DFT (r2SCAN) gives the 189Os Mössbauer spectrum of Na3OsH7 (P42/mnm) an osmium isomer shift δ_IS (rel. to Ir-189 source) of 0.02 mm/s.
r2SCAN+rVV10 predicts that the 189Os nuclear gamma resonance (NGR) spectrum of monoclinic Ag₃OsI₂Br₆ (C2/m) has an osmium isomer shift δ_IS (rel. to Ir-189 source) of 0.91 mm/s.